RPBE//rev-vdW-DF2 predicts that an adlayer of CH3C on Si-terminated ZrSi2(021) (axes c < a < b) (0.92 nm² cell) (remark: not checked against measurements; lies above a mixture of thinner and denser layers in rev-vdW-DF2) has a mean formation energy per adsorbate (7.6 per nm², against CH4(g) and H2(g)) of 2.90 eV.
PBE0-D3(BJ)//ωB97X-D3(BJ) gives the gas-phase reaction Al(CH3CH(CH3)O)(CH3)2 + Si(OCH3)(OSiH3)3 → Al(OSi(OSiH3)3)(CH3CH(CH3)O)(CH3) + C2H6 (second reactant: a molecular model of a methoxy group; surface modeled: silica) (remark: not checked against measurements; the new group bends back onto the metal, which a surface may not allow) a reaction enthalpy at 298 K of -219.7 kJ/mol.
rev-vdW-DF2 gives the reaction cyclo[C(CHCH3)CHCHCHCH]* → cyclo[C(CHCH2)CHCHCHCH]* + H* on Si-terminated IrSi(011) (axes b < a < c) (remark: this method missed its lab check) an activation barrier from the adsorbed reactant of 1.21 eV and an energy of the transition state relative to the gas-phase reactant of -1.05 eV.
rev-vdW-DF2 predicts that the band of the Si-P stretch of PH2 bonded to Si (mixed with the motion of the slab's own bonds; one mode per cell) at the reacting site after the step PH3(g) → PH2* + H* (at the two atoms of one dimer (bare Si and bare Si)) on pristine Si(001)(2×1) (A_cell = 2.4 nm²) (remark: not checked against measurements; the product may have lower forms) has an infrared intensity (per cell, field normal to the surface) of 2.2 km/mol.
CCSD(T)//ωB97X-D3(BJ) predicts that electron ionization of gaseous InO with loss of a neutral oxygen atom to leave In⁺ + 2e⁻ (remark: not checked against measurements) has a thermochemical threshold energy at 0 K of 9.04 eV.
r2SCAN-D4//ωB97X-D3(BJ) gives gaseous CoCp(CO)2 (name: dicarbonyl(cyclopentadienyl)cobalt) (remark: the double hybrid and the other functionals disagree) a vertical ionization energy of 7.57 eV and an adiabatic ionization energy of 7.33 eV.
r2SCAN gives a Ga atom (bonded to 4 O; 3.80 Å from the defect) at an O vacancy (charge 0; the missing O was bonded to 1 In and 2 Ga; nearest metals Ga at 1.6 Å, Ga at 1.8 Å, In at 2.2 Å, Ga at 3.2 Å and Ga at 3.5 Å) in a-InGaO (In:Ga = 1:2) (remark: such values missed their lab check; a learned potential made the glass) a quadrupole coupling C_Q of ⁷¹Ga of 18.5 MHz and a field-gradient asymmetry η of 0.73.
ωB97M-V/SMD//B3LYP-D4 gives the second transition state in the aqueous cleavage of the Si-O bond of Si(OH)3-OSiH3 (a cluster model of SiO2) by OH⁻ (no further explicit waters, etchant at 1 mol/L, associative path; at this point: Si-O breaks) a Si-O Wiberg bond order (bond to the leaving group) of 0.22, an intrinsic atomic orbital charge on the central Si of 1.90 e and an intrinsic atomic orbital charge on the leaving O of -1.12 e.
HSE06 predicts that Ru incorporated on the Sn sublattice (Ru(Sn)) in tetragonal rutile SnO₂ has a distance from the Ru atom to its nearest neighbour, O (charge +1) of 1.95 Å, a displacement of the Ru atom from the lattice site (charge +1) of 0.00 Å, a distance from the Ru atom to its nearest neighbour, O (charge 0) of 1.98 Å and a displacement of the Ru atom from the lattice site (charge 0) of 0.00 Å.
a collision-limit estimate on r2SCAN-D4//PBE0-D3(BJ) gives the gas-phase reaction In(iBu)Cl2 → InCl2 + iBu (remark: not checked against measurements) a log10 of an upper bound on the high-pressure rate constant in s⁻¹ (200 °C) of -5.4, a log10 of an upper bound on the high-pressure rate constant in s⁻¹ (300 °C) of -0.9 and a log10 of an upper bound on the high-pressure rate constant in s⁻¹ (400 °C) of 2.2.
r2SCAN with spin–orbit coupling predicts that La₃Sn₇ [Cmmm] (crystal structure from r2SCAN, cell edges a, c, b in order of increasing length) has a product ρλ of resistivity and mean free path (constant mean free path, along a) of 22.1 ×10⁻¹⁶ Ω m², a product ρλ of resistivity and mean free path (constant mean free path, along b) of 34.8 ×10⁻¹⁶ Ω m², a product ρλ of resistivity and mean free path (constant mean free path, along c) of 26.7 ×10⁻¹⁶ Ω m² and a product ρλ of resistivity and mean free path (constant mean free path, from the conductivity's mean over directions) of 26.9 ×10⁻¹⁶ Ω m².
rev-vdW-DF2 predicts that the band of the symmetric N-H stretch of weakly hydrogen-bonded NH2 bonded to Si (the higher in wavenumber of 2 such; 4 modes per cell) on NH₂-functionalized (101) face of α-cristobalite SiO₂ (4.9 groups/nm²) (A_cell = 1.6 nm²) (remark: such values missed their lab check in r2SCAN+rVV10; one of several forms of this termination) has a harmonic wavenumber (intensity-weighted mean) of 3342 cm-1.
r2SCAN gives 90° Shockley partials in InAs [F4̄3m] (Burgers vector 1/6⟨112⟩, line along ⟨110⟩, glide plane (111), core structure: glide set, with the single-period reconstruction, dipole array with cores 21 Å apart) (remark: the same calculation in HSE06 missed its lab check; a filled level lies in the conduction band, which a lone core would probably empty) a highest filled level above the bulk valence band (over both cores, with a bulk gap of 0.08 eV) of 0.32 eV and a lowest empty level above the bulk valence band (over both cores, with a bulk gap of 0.08 eV) of 0.43 eV.
HSE06 on r2SCAN+rVV10 geometries gives charge-compensated Ta-doped polar orthorhombic HfO₂ (Pca2_1) with Ta on 12.5% and vacancies on 3.12% of the cation sites (zero pressure, single Hf₂₇Ta₄O₆₄ SQS realization, uniform (no nucleation or domain walls) switching via Pbcm with through-plane O displacement past the cations) a computed band gap (at the transition state) of 5.3 eV.
HSE06 gives Re on Hf's site in monoclinic HfO2 [P21/c] a zero phonon line (hole capture at charge 0) of 2.96 eV, a relaxation energy (hole capture at charge 0) of 1.43 eV, a mean phonon energy (hole capture at charge 0) of 55 meV, a lower bound on the Huang Rhys factor (hole capture at charge 0) of 25.9, a classical barrier to nonradiative capture (hole capture at charge 0) of 0.41 eV and an emission peak if radiative (hole capture at charge 0) of 1.53 eV.
r2SCAN+rVV10 gives the reaction [C4H10N]* + MoCl5 → Cl* + [C4H10N]MoCl4* at a full inhibitor layer of butylamine (bound by BuNH2 → C4H10N* + ½ H2; 6.1 per nm²), less one molecule per cell, on pristine W(110) (slab cell with a surface area of 1.48 nm²) (remark: not checked against measurements; the top may be a constrained point on the way into the layer) a transition-state energy (relative to the separated reactants) of -1.22 eV.
transition-state theory on r2SCAN+rVV10 predicts that the reaction EtOH → OEt* + H* (by O-H scission; EtOH = ethanol) on pristine Mo(110) (A = 1.12 nm², P = 10 Pa) (remark: this method missed its lab check on sticking probabilities) has a log10 of the net rate per site in s⁻¹, ignoring competing reactions (150 °C) of 4.6, a log10 of the net rate per site in s⁻¹, ignoring competing reactions (250 °C) of 4.5, a log10 of the net rate per site in s⁻¹, ignoring competing reactions (350 °C) of 4.5 and a log10 of the net rate per site in s⁻¹, ignoring competing reactions (450 °C) of 4.5.
transition-state theory on HSE06-D3(BJ)//r2SCAN+rVV10 gives the reaction HfCl4 → HfCl3* + Cl* (with one of the surface's OH pulled off it and onto the Hf) on Cu2O(100) with 5.6 bridging OH per nm² (a model of copper's native oxide) (1.43 nm² cell, gas at 10 Pa) (remark: r2SCAN+rVV10 missed its lab check on sticking probabilities; a lower path may exist; the product can fall back, so it assumes a further step that takes 1 s) a log10 of the net rate per site in s⁻¹, ignoring competing reactions (150 °C) of 3.9, a log10 of the net rate per site in s⁻¹, ignoring competing reactions (250 °C) of 3.4, a log10 of the net rate per site in s⁻¹, ignoring competing reactions (350 °C) of 3.0 and a log10 of the net rate per site in s⁻¹, ignoring competing reactions (450 °C) of 2.2.
LAK on r2SCAN geometries gives an In atom (neighbours O at 2.00, 2.05 and 2.15 Å; nearest metal Zn at 3.01 Å; 1.62 Å from the defect) with the most spin in its sphere at an O vacancy (charge +1; the missing O was bonded to 1 In and 3 Zn; nearest metals In at 1.6 Å, Zn at 1.9 Å, Zn at 2.3 Å, Zn at 2.4 Å and Ga at 3.6 Å) in melt-quenched amorphous InGaZnO₄ (quench rate 270 K/ps) (remark: a learned potential made the glass; this form is never the stable one in HSE06) a net s spin on the atom (in its PAW sphere) of 0.072 electrons, a net p spin on the atom (in its PAW sphere) of 0.081 electrons and a net d spin on the atom (in its PAW sphere) of 0.005 electrons.
HSE06 predicts that an O vacancy holding one H in amorphous In-Ga-Zn oxide (In:Ga:Zn = 1:3:2) (remark: a learned potential made the glass; not checked against measurements; the RPA puts such levels lower in energy; some of its traps are shallow in r2SCAN, and may ionise in a larger cell) has a standard deviation over sites of the transition level (+1/-1) of 0.33 eV and a standard deviation over sites of the transition level (+1/-1, after any downhill hop at each charge) of 0.28 eV.
ωB97X-D3(BJ) predicts that gaseous PtO(OH)⁻ (triplet, anion of: hydroxooxoplatinum) has a zero-point energy of 0.396 eV.
a collision-limit estimate on PBE0-D3(BJ) predicts that the gas-phase reaction CuCl(NH3) → CuCl + NH3 (remark: not checked against measurements) has a log10 of an upper bound on the high-pressure rate constant in s⁻¹ (200 °C) of -1.9, a log10 of an upper bound on the high-pressure rate constant in s⁻¹ (300 °C) of 1.4 and a log10 of an upper bound on the high-pressure rate constant in s⁻¹ (400 °C) of 3.7.
HSE06 on r2SCAN+rVV10 geometries gives a free-standing ZrO₂ slab (parent phase: antipolar orthorhombic Pbca, orientation: (100), cation layers: 6) (indexing cell 10.1 Å × 5.3 Å × 5.1 Å, H₂O uptake of 2 per 27 Å² per side) (remark: the same calculation in r2SCAN+rVV10 missed its lab check) a surface energy (mean of both faces, relative to the crystal and free H2O at 0 K) of 0.0 J/m² and an energy change from the bare film (per H2O taken up, negative if favorable) of -1.495 eV.
r2SCAN predicts that an ordered alloy with B substituting for 1 of 8 Ga atoms in GaAs [F4̄3m] (electrically neutral F4̄3m cell of Ga₇BAs₈, shear loading along [112̄] on (111), fully relaxed apart from the imposed shear) has a volume change (at 42% shear strain) of -4.3 %.
optB88-vdW//rev-vdW-DF2 gives the reaction 2 Ni(acac)2(g) + SiHCl3(g) + 3 H2(g) → Ni2Si(s) + 4 CH3C(O)CHCCH2(g) + 3 HCl(g) + 4 H2O(g) (acac: acetylacetonate) (remark: this method missed its lab check, putting depositions too far uphill) an electronic reaction energy of 7.93 eV, a reaction free energy with each gas at 1 bar (200 °C) of 3.07 eV, a reaction free energy with each gas at 1 bar (300 °C) of 2.10 eV and a reaction free energy with each gas at 1 bar (400 °C) of 1.13 eV.
PBEsol ΔSCF on r2SCAN+rVV10 geometries gives a Si atom (bonded to N and 3 C) of intact adsorbed SiMe3(NMe2) on bare Al(111) surface (0.91 nm⁻² coverage) (remark: not checked against measurements; the hole is probably overscreened in this small cell) a core-level Si 2p3/2 binding-energy shift (relative to Si bonded to N and 3 C in gaseous SiMe3(NMe2), after adding the adsorbate-free surface's work function) of 0.08 eV.
r2SCAN+rVV10 predicts that a vacuum-separated Hf₀.₅Zr₀.₅O₂ (110) slab containing 6 cation planes and constructed from the tetragonal structure (space group P42/nmc) (alternating Hf/Zr planes, 2 Cl substituting for each of 1 O per 26 Å² per side, indexed to a 3.6 × 3.6 × 5.2 Å cell) (remark: not checked against measurements; the film left that phase as it relaxed, and what it became depends on the search) has an effective coordination number in cation layer 1 (counted from the surface, mean of both faces) of 6.2, an effective coordination number in cation layer 2 (counted from the surface, mean of both faces) of 6.8 and an effective coordination number in cation layer 3 (counted from the surface, mean of both faces) of 6.8.
PBEsol gives perovskite CaTiO3 with 4 La for Ca and 4 Ga for Ti in 8 formula units (one quasi-random cell, stress-free, space group P1, pseudocubic axes a ≤ b ≤ c, single domain at 0 K and fixed strain) (remark: the same calculation in r2SCAN+rVV10 missed its lab check; the perovskite cell's tilts and polarity may come from its cation order; the cell is polar, so this may be a frozen ferroelectric's response; r2SCAN+rVV10 overestimates undoped CaTiO3's permittivity) a mean static permittivity of 75.5, a static permittivity along a of 72.0, a static permittivity along b of 109 and a static permittivity along c of 44.9.
rev-vdW-DF2//r2SCAN+rVV10 predicts that the etch step HBr(g) → Br (on 3 Cu) + H (on 3 Cu) (HBr breaking its H-Br bond) on bare Cu(111) (0.88 nm² cell) (remark: not checked against measurements) has an adsorption energy before reaction (negative if bound) of -0.21 eV and a reaction energy (from the separated reactants to the product) of -1.55 eV.
r2SCAN+rVV10 predicts that the reaction P-O + NH3 → P-NH2 + H-O of one molecule with one P-O bond in borophosphosilicate glass with three B and two P to 14 Si (modelled as Si28B6P4O75) (at one 1.56 Å bond picked as typical, with the attacked P bonded to 4 O, and the leaving O to 1 P and 1 Si at an angle of 151° to the bond) (remark: the glass is a bond-switching model; the highest of 2 saddles; the H passes by way of another atom; a higher saddle may lie on the way) has a computed gap of the cell at Γ (at the transition state) of 4.98 eV.
r2SCAN gives an In atom (bonded to 6 O at 2.08 to 2.61 Å) in amorphous mixed oxide of indium, gallium and zinc in the atomic proportions 5:1:6 (quenched sample no. 1, free of defects) (remark: such values missed their lab check, which had only other elements; a learned potential made the glass) a quadrupole coupling C_Q of ¹¹⁵In of 313 MHz and a field-gradient asymmetry η of 0.44.
r2SCAN-D4//PBE0-D3(BJ) predicts that the gas-phase reaction AlH(CH3)F → AlF + CH4 (remark: the same calculation in ωB97M-V missed its lab check on main-group barriers) has an activation enthalpy at 298 K (one step) of 312.9 kJ/mol.